Computed values

RPA@r²SCAN run on Cd2TeO in P-4m2 (remark: doubtful: the cell and its end members may not have kept one structure) finished: energy of mixing from CdTe and CdO in the F-43m structure = 182.2 meV/atom